DFT results

Q: What does DFT-r2SCAN give for a (310) slab of orthorhombic Bi2SiO5 (space group #36) (top layer O, then O, from the bulk band edges)?
A: The E_vac − E_CBM is 3.47 eV.

Task: estimate the r2SCAN with HSE06 band edges result for interstitial C in Al5C3N (space group #194).
Answer: charge-state transition level (0/1+) referenced to the VBM 1.07 eV, charge-state transition level (0/1+) under the CBM 1.24 eV, charge-state transition level (1-/0) referenced to the VBM 1.59 eV, charge-state transition level (1-/0) under the CBM 0.73 eV, charge-state transition level (2-/1-) referenced to the VBM 1.68 eV and charge-state transition level (2-/1-) under the CBM 0.63 eV

Task: estimate the r2SCAN with HSE06 band edges result for N on O's site in Ba6SrZr(BO3)6 (space group R-3) (site 18f at 0.04 0.15 0.38).
Answer: charge-state transition level (0/1+) referenced to the VBM 0.74 eV, charge-state transition level (0/1+) under the CBM 5.14 eV, charge-state transition level (1-/0) referenced to the VBM 2.18 eV and charge-state transition level (1-/0) under the CBM 3.70 eV

Q: What does DFT-HSE06 give for interstitial K in K2Ag4S3 (potassium silver sulfide) (space group #12)?
A: The charge-state transition level (0/1+) referenced to the VBM is 0.86 eV and the charge-state transition level (0/1+) under the CBM is 0.02 eV.

Task: estimate the DFT-r2SCAN result for Hf4FeIr3 intermetallic (space group #139).
Answer: density of states at the Fermi level with spin-orbit coupling 0.52 per eV per atom and atomisation energy per atom including spin-orbit effects 6.80 eV atom⁻¹

Task: estimate the DFT-HSE06 result for Co hopping between interstitial positions in GaAs (gallium arsenide) (q=+1, unpaired electrons: 2) (remark: The search reached its limit of time before it had tried every likely hop, so a lower path is likelier than usual).
Answer: E_mig for 3D diffusion 0.60 eV

Q: What does r2SCAN+rVV10 give for Cd3ZnSe4 (cadmium zinc selenide) (space group #215)?
A: The theoretical E_g (direct) is 1.17 eV.

Task: estimate the DFT-HSE06 result for a Li-on-Mg substitution in MgHgCd2S4 (magnesium mercury cadmium sulfide) (space group #121).
Answer: charge-state transition level (1-/1+) referenced to the VBM 0.78 eV and charge-state transition level (1-/1+) under the CBM 1.43 eV

Q: What does DFT-r2SCAN give for a (101) slab of MnAlSi (manganese aluminum silicide) (space group #107) (top layer a half-occupied layer of Si, then Al, from the bulk band edges)?
A: The ionization energy is 4.21 eV.

Task: estimate the DFT-HSE06 result for Si on Hf's site next to Y on Hf's site in monoclinic HfO2 (space group P21/c).
Answer: association energy for Si_Hf (q = +1) + Y_Hf (q = -1) → (Si_Hf-Y_Hf) (q = 0) (positive = bound) 0.73 eV and association energy for Si_Hf (q = 0) + Y_Hf (q = -1) → (Si_Hf-Y_Hf) (q = -1) (positive = bound) 0.45 eV

Task: estimate the RPA+ on r2SCAN's orbitals result for As migration by the vacancy mechanism in SiC (3C, on Si's site, paired with a vacancy of Si, charge 0, unpaired electrons: 1) (remark: The program warned of lost_moment; this method missed its lab check).
Answer: barrier to long-range migration in 3D 4.91 eV

Task: estimate the DFT-r2SCAN result for a S–P defect pair (S_N–P_N) in GaN (gallium nitride).
Answer: lowest energy found at a separation of 4.5 Å relative to the nearest-neighbor pair (charge state +1) -0.06 eV

Task: estimate the r2SCAN with HSE06 band edges result for a C-on-N substitution in MgCa4Si2N6 (space group #70) (site 16f at 0.12 0.49 0.12) (remark: further charges may be stable).
Answer: photoluminescence linewidth at room temperature for recombination of a conduction-band electron with the defect in charge state 0 0.59 eV

Q: What does DFT-HSE06 give for Al on Sc's site next to a vacancy of Sc in cubic Sc2O3 (space group Ia-3) (remark: shallow levels aren't counted)?
A: The lower limit of the stable charge-state range is -3 e.

Task: estimate the DFT-r2SCAN result for a (101) slab of LaZn2InAl intermetallic (space group #119) (top layer a half-occupied layer of La, then Al).
Answer: vacuum work function 3.15 eV

Q: What does r2SCAN+rVV10 with HSE06 band edges give for S on As's site in CdInAsS (space group R3m) (in the growth that favours it most)?
A: The formation energy for E_F in the middle of the band gap is -0.11 eV.